[HSEsol] orthorhombic CdBe2Se3(010) surface (space group No. 43), 17.4 Å film: EA = 3.02 eV
[r2SCAN meta-GGA] Pd2TeSe6 (space group P-31m), (11-20) surface, 10.1 Å film: EA = 4.97 eV
[EV93] CsCNSe (space group Pnma), (010) surface, 9.5 Å film: EA = 1.29 eV
[r2SCAN meta-GGA] hexagonal TlY2CsSe4(11-20) surface (space group No. 187), 6.2 Å film: EA = 2.36 eV